DFT results

the aqueous cleavage of the Si-N bond of Si(CH2SiH3)(OH)2-NHSiH3 (a cluster model of SiCN) by HF, 3 further explicit waters, etchant at 1 mol/L, associative path
functional: LC-ωPBE-D3(BJ)/SMD//B3LYP-D4
remark: this method missed its lab check; the change with temperature is unreliable; ωB97M-V's Si-N barriers are far below those from measured etch rates
log10 k (Eyring, per bond, k in s⁻¹, 80 °C, 1 M etchant): 3.4

wurtzite AlN (space group P63mc), vacant N site (Va_N), charge -2, spin 1/2, about Cs symmetry, nucleus: Al with 4 N at 1.86 to 1.90 Å, 5.24 Å from the atom with the most spin, mean of 2 alike
functional: PBEsol on HSE06 geometries
²⁷Al quadrupolar coupling constant: -3.04 MHz
Voronoi atomic spin population ρ: 0.011 electrons

β-Si3N4(0001) (NH2: 6.0 nm⁻², NH: 6.0 nm⁻²), etch step (*N)2(*NH)Si(OCH3) + HF(g) + H2O(g) → (*N)2(*NH)SiF + CH3OH(g) + H2O(g) (HF replacing OCH3, with H2O as the proton's relay), 1.50 nm² slab model
functional: HSE06-D3(BJ)//r2SCAN+rVV10
remark: not checked against measurements
co-adsorption energy of the two reactant molecules (negative if bound): -1.24 eV
relative energy of the separated products (separated reactants = 0): -0.42 eV
energy change on forming the adsorbed products from the separated reactants: -1.30 eV
desorption energy E_des of both gas-phase products: 0.88 eV

bare anatase TiO2 (101) slab, reaction MoO2Cl2 → MoO2Cl* + Cl* (dissociative adsorption), lateral cell area of 1.16 nm²
functional: r2SCAN+rVV10
remark: not checked against measurements
adsorption energy of the reactant before it reacts (negative values mean binding): -1.43 eV
reaction energy ΔE, separated reactants → product: -1.78 eV

MoO2Cl2 adsorbate on (2×1)-reconstructed diamond(100) terminated by one H per surface dimer atom, molecular adsorption, coverage 0.99 nm⁻²
functional: r2SCAN+rVV10
minimum nonbonded Mo(ads)···H(surf) distance: 3.14 Å
largest change in Mo-O bond length on adsorption: 0.003 Å
largest change in Mo-Cl bond length on adsorption: 0.003 Å

S substituting for Al at the coincidence interface of Al3Sc(111) with N-terminated WC-type TaN(0001), areal solute density 1/0.87 nm⁻², commensurate 1:4 surface cells, θ = 0°, ε(TaN) = -1.6%, -1.6%
functional: DFT (r2SCAN)
remark: not checked against measurements; an idealized interface, with no sites tried inside the TaN
minimum segregation energy over all sites, relative to a substitutional site in bulk Al3Sc (negative if bound): -0.68 eV

Mo (space group Im-3m), in shear on (112) along [-1-11], other stresses relaxed
functional: DFT (r2SCAN)
strain along the plane normal under 19.2% shear: 0.6 %
strain along the plane normal under 21% shear: 0.8 %

RuAl (space group Pm-3m), freestanding 1.05 nm thick membrane with (110) surface orientation, made, 5 atomic planes, ordered array of 7.9 H adatoms per nm² on the upper surface, at 300 K, current flow in the [001] direction
functional: RPBE on rescaled r2SCAN geometries
remark: not checked against measurements; functionals differ widely on its moments
ballistic conductance normalised to width: 13.4 G₀/nm
G_ballistic/A: 0.974 ×10¹⁵ S/m²
conductance per unit cross section relative to bulk in the ballistic limit: 0.785
ratio of electrical conductivity to that of the bulk for a common constant relaxation time: 0.574
G_bal/G_bal,clean along the same crystal direction: 0.871

monoclinic (P21/c) ZrO2 with Zn on 6.25% of the cation sites and compensating vacancies on 3.12% of the O sites, stress-free, one quasi-random Zr30Zn2O62 cell
functional: r2SCAN+rVV10
Q_Bader(Zn), mean: 1.38 e
Q_Bader(Zr), mean: 2.68 e
Q_Bader(O), mean: -1.34 e

Zr(NMe2)4 adsorbed on Si(100)-(2×1), with one F on each dimer atom, coverage 0.85 per nm², reacted: split into ZrC4H12N2F2 (with F2 from the surface, unbound) and 2 × C2H6N (on Si), 2 Zr-N bonds opened
functional: r2SCAN+rVV10
remark: not checked against measurements; other products may be lower
energy change on reactive adsorption of the gas-phase molecule (negative if exothermic): -2.72 eV

hydroxylated monoclinic ZrO2(-111), with 4.5 bridging OH per nm², reaction O-[C3H9Si]* + Ru(EtCp)2 → O-Ru(EtCp)* + [C3H9Si]EtCp (Ru(EtCp)2 = bis(ethylcyclopentadienyl)ruthenium) at a full inhibitor layer of (dimethylamino)trimethylsilane (bound by SiMe3(NMe2) + H* → SiC3H9* + C2H7N; 3.0 per nm²), 1.33 nm² cell, gas at 10 Pa
functional: transition-state theory on HSE06-D3(BJ)//r2SCAN+rVV10
remark: not checked against measurements; from a constrained structure, not a true saddle; with estimated vibrations
log10(k/s⁻¹) from the adsorbed state at 250 °C: -50.1

wurtzite GaN, As–As complex (As_N–As_N), most favourable atomic arrangement for each defect charge
functional: hybrid DFT (HSE06)
remark: not checked against measurements
(2+/+) charge transition level above the VBM: 1.17 eV
shift per unit pressure of the (+2/+1) defect level measured from the valence band edge, E_T − E_V: 6 meV/GPa
pressure derivative of the (+2/+1) level depth below the conduction-band minimum: 32 meV/GPa

gas-phase reaction Si(nPr)(OMe)3 → Si(OMe)3 + nPr
functional: PBE0-D3(BJ)
r(Si-C), leaving ligand, reactant geometry: 1.853 Å
summed Wiberg-Mayer bond order to the departing ligand: 0.82
relaxed force constant of the dissociating bond: 302 N/m
q_Bader(LG), reactant (LG = leaving group): -0.69 e
electronic dissociation energy to unrelaxed fragments: 428 kJ mol⁻¹

alpha-MoSi2 (space group I4/mmm), P substituting for Mo (P_Mo)
functional: DFT (r2SCAN)
remark: not checked against measurements
trace of the relaxation volume tensor: 7.1 Å^3
slope of the defect formation energy versus biaxial strain in the (001) plane (tensile positive): -170 meV/%
minimum ∂E_form/∂ε over orientations, uniaxial tension along [100] with lateral relaxation: -102 meV/%
dE_f/dε for uniaxial stress ∥ [100] (ε > 0 in tension, max. over orientations): -27 meV/%

reaction GaFCl2⁺(g) → GaFCl⁺(g) + Cl(g)
functional: ωB97M-V//ωB97X-D3(BJ)
remark: not checked against measurements
0 K dissociation energy: 1.02 eV

amorphous SiO2 surface with an OH density of 4.1 nm⁻², reaction O-[C4H12NSi]* + RuCp2 → O-Ru(C5H5)* + [C4H12NSi]C5H5 (RuCp2 = bis(cyclopentadienyl)ruthenium) at a full inhibitor layer of bis(dimethylamino)dimethylsilane (bound by SiMe2(NMe2)2 + H* → SiC4H12N* + C2H7N; 2.1 per nm²), slab cell with a surface area of 1.45 nm²
functional: optB88-vdW//r2SCAN+rVV10
remark: not checked against measurements; a higher saddle may lie on the way; from a constrained structure, not a true saddle; one patch of a glass that a learned potential made; the slab has a lower form
TS energy relative to separated reactants: 3.18 eV
E_a from the adsorbed state: 4.16 eV

Si0.5Ge0.5(100)-(2×1), with one Cl on each dimer atom, after adsorbing 3.3 O per nm², removal of one surface atom as SiCl(g), 1.23 nm² cell
functional: rev-vdW-DF2//r2SCAN+rVV10
remark: not checked against measurements; a rebuilt layer, which a real surface needn't reach; an upper bound; one random arrangement of the alloy
lowest-energy removal cost among the sites examined, any ligands taken off the surface: 5.18 eV

[ZrF3(OH)2(H2O)]⁻ anion in water, octahedrally coordinated, singlet spin state
functional: B3LYP-D4/C-PCM with no outer waters
minimum zirconium-to-fluorine bond distance: 2.022 Å
longest Zr–F bond length: 2.043 Å
shortest Zr–O(hydroxide) distance: 2.017 Å
length of the longest zirconium–hydroxide bond: 2.044 Å
Zr–OH2 bond length: 2.396 Å

a-SiCN:H with 39 at.% H (modeled as Si36N22C28H54), reaction Si-C + HBr → Si-Br + H-C of one molecule with one Si-C bond, scissile bond of 1.92 Å chosen to give a low-energy transition structure, attacked Si center bearing 2 N and 2 C, departing C bearing 1 H and 3 Si, angled 93°, 102° and 146° from that bond
functional: r2SCAN+rVV10
remark: not checked against measurements; the glass is a bond-switching model
ΔE(free molecule + empty glass → pre-reaction complex): -0.52 eV

gas-phase reaction Y(tBu)Cl2 → YCl2 + tBu
functional: PBE0-D3(BJ)
r(Y-C), leaving ligand, reactant geometry: 2.288 Å
summed Wiberg-Mayer bond order to the departing ligand: 0.73
relaxed force constant of the dissociating bond: 168 N/m
q_Bader(LG), reactant (LG = leaving group): -0.55 e
electronic dissociation energy to unrelaxed fragments: 272 kJ mol⁻¹

HfO2 in the tetragonal P42/nmc structure with Ca replacing 3.12% of the cations, charge-balanced by vacancies on 1.56% of the O sites, lattice-matched to the polar phase's (111) plane under -2% biaxial strain, own minimum-energy orientation, cation disorder from a single Hf31CaO63 SQS
functional: DFT (PBEsol)
remark: not checked against measurements; the tetragonal cell is distorted, and is tetragonal only on average; the atoms moved further after the cell was relaxed, which leaves some stress
shortest pseudocubic lattice parameter: 5.103 Å
length of the middle pseudocubic axis: 5.104 Å
pseudocubic long-axis length: 5.240 Å

reaction (Cp)* → cyclo[CCHCHCHCH]* + H* on Si-terminated TiSi(210) (axes b < c < a)
functional: rev-vdW-DF2
d(C–H) at the transition state for the bond being cleaved: 1.61 Å
magnitude of the imaginary frequency at the transition state in the rigid-slab approximation: 1098 1/cm
net QTAIM charge on the adsorbate in the transition state: -1.14 e
zero-point vibrational energy correction to the forward reaction barrier: -0.21 eV

gas-phase ion-pair dissociation e⁻ + InHF2 → InF2⁺ + H⁻ + e⁻
functional: r2SCAN-D4//ωB97X-D3(BJ)
remark: not checked against measurements
thermodynamic threshold energy at 0 K: 11.20 eV

hcp-Ru symmetric tilt GB, GB plane (1 1 -2 10), tilt axis [1-100]
functional: DFT (r2SCAN)
distance from the centre of the largest interstitial void to the nearest atomic nucleus: 2.21 Å